Simulation summary

We ran GGA-PBEsol on KAgInCl6 [C2, monoclinic] and found that its density of states within about 0.2 eV of the Fermi energy is 0.598 states/eV per atom, its Hill shear modulus is 6.07 GPa, its VRH Young's modulus is 16.00 GPa, its isotropic Poisson ratio (VRH) is 0.319, its polycrystalline longitudinal sound velocity is 2.741 km s⁻¹ and its shear sound speed (polycrystalline) is 1.413 km s⁻¹.
When a neutral antimony-on-lutetium antisite defect in double perovskite Ba2LuSbO6 (40-atom cell) is calculated with HSE06 hybrid DFT, the theoretical largest spacing between adjacent energy levels near the Fermi level is 3.283 eV and the theoretical gap between the highest occupied and lowest unoccupied levels is 3.283 eV.
We ran Stillinger-Weber (force field) on ordered Zn0.125Cd0.875S0.25Se0.5Te0.25 [Imm2, orthorhombic] and found that its compression modulus is 55 GPa.
We ran SevenNet-l3i5 (machine-learned potential) on Mn_Co in Ta2CrCo3 [R-3m, rhombohedral] (1/12 substitution) and found that its substitution energy E_sub is -0.1 eV.
When the (100) MnCu2Zn6 surface [C2/m, monoclinic] (film 10.5 angstroms in thickness) is calculated with r2SCAN meta-GGA (remark: not the ground state), the net spin moment is 0.4 Bohr magnetons per atom.
We ran HISS on Fe3Pt2Pd [P4/mmm, tetragonal] and found that its density of states within about 0.2 eV of the Fermi energy is 0.324 states/eV per atom, its electron spin polarization in an energy window around EF is -38.40 % and its highest spin magnetic moment among all atomic sites is 3.447 μ_B.
When a neutral Mg vacancy in Mg6Y2Zr [P6/mmm] (27-atom cell) is calculated with DFT-LDA, the density of states within about 0.4 eV of the Fermi energy is 0.830 states/eV per atom.
When neutral O_i in Y2Fe3Al [R-3m, rhombohedral] (24-site supercell) is calculated with DFT-LDA, the density of states within about 0.4 eV of the Fermi energy is 1.072 states/eV per atom, the electron spin polarization in an energy window around EF is -30.38 %, the total spin magnetic moment of the cell is 16.77 μ_B and the highest spin magnetic moment among all atomic sites is 1.689 μ_B.
We ran GGA-PBEsol on PdRhSe3 [R-3] and found that its density of states within about 0.2 eV of the Fermi energy is 0.613 states/eV per atom, its Hill shear modulus is 26.61 GPa, its VRH Young's modulus is 74.26 GPa, its C11 is 173.5 GPa, its C12 is 108.0 GPa and its C13 is 102.4 GPa.
We ran SOGGA on a neutral As vacancy (site 4 of 6) in GaAl6As6Sb [Cm] (42-atom cell, from the pure elements) (remark: doubtful: it includes the strain energy of another functional's geometry) and found that its defect formation enthalpy ΔHf is 3.2 eV.
When a neutral Ni vacancy (next to 4 Fe, 4 Mn and 4 Ni) in MnFe3Ni4 [P2/m] (32-atom cell) is calculated with r2SCAN+rVV10, the density of states within about 0.4 eV of the Fermi energy is 0.596 states/eV per atom, the electron spin polarization in an energy window around EF is -51.19 %, the total spin magnetic moment of the cell is 60.28 μ_B and the highest spin magnetic moment among all atomic sites is 3.676 μ_B.
We ran r2SCAN meta-GGA on the (110) Ti2MoFe surface [P4/mmm, tetragonal] (film 6.4 angstroms in thickness) (remark: doubtful) and found that its surface energy per unit area is 2.3 J/m2.
When the (100) SrIr2As2 surface [I4/mmm, tetragonal] (film 8.1 angstroms in thickness) is calculated with DFT-LDA (remark: doubtful: it includes the strain energy of another functional's geometry), the surface energy per unit area is 1.3 J/m2.
When the (100) ordered Ca3Ga0.5Al0.5 surface [I4/mmm, tetragonal] (film 7.9 angstroms in thickness) is calculated with vdW-DF-cx (remark: doubtful), the density of states within about 0.2 eV of the Fermi energy is 0.952 states/eV per atom.
We ran PET-OMat-S+D3(BJ) (machine-learned potential) on NaAg2Cl3 [I4/mmm, tetragonal] and found that its atomic volume is 21 Å³/atom.
When a 2D slab of VSn3SSe7 [Cm, monoclinic] (1L nanosheet) is calculated with DFT-LDA, the net spin moment is 0.0 Bohr magnetons per atom.
When the (110) Mn3Fe3Ni4 surface [P4/mmm, tetragonal] (film 5.2 angstroms in thickness) is calculated with r2SCAN meta-GGA, the work function Φ is 4.4 eV.
When neutral V_Co in Ru6CoAg [P4/mmm, tetragonal] (32-site supercell) is calculated with optB88-vdW, the density of states within about 0.4 eV of the Fermi energy is 1.479 states/eV per atom.
We ran BEEF-vdW on Ge_Al in V2Ir3Al [P4/mmm, tetragonal] (1/4 substitution) and found that its substitution energy E_sub is 1.7 eV.
We ran HISS+SOC on the (110) AuSnInSe3 surface [Cmcm, orthorhombic] (film 11.5 angstroms in thickness) and found that its theoretical Eg (direct) is 1.287 eV.
When V3S2 [I4/mmm] is calculated with rVV10 (remark: without LO-TO splitting), the highest Γ-point phonon frequency is 392 cm-1.
We ran HSE06 hybrid DFT on the (100) SrPdAl3 surface [I4mm, tetragonal] (film 10.8 angstroms in thickness) and found that its work function Φ is 3.8 eV.
We ran r2SCAN meta-GGA on the (110) plutonium telluride surface [Fm-3m, cubic] (film 8.7 angstroms in thickness) and found that its net spin moment is 3.0 Bohr magnetons per atom.
When a 2D slab of MnCoTe2 [P-4m2, tetragonal] (1L nanosheet) is calculated with HSE06 hybrid DFT (remark: doubtful), the electron spin polarization in an energy window around EF is 77.26 %.